Simulation summary

* a free-standing (-111) film of 6 cation layers cut from monoclinic (P21/c) Hf0.5Zr0.5O2, Hf and Zr in alternate planes, bare, doped with 1 Ce for Hf per 44 Å² cell, dopants in the second cation layer: one-shot HSE06 on r²SCAN+rVV10 orbitals and geometries (remark: the same calculation in r2SCAN+rVV10 missed its lab check) segregation energy from the film's middle (negative if favorable) -0.042 eV per Ce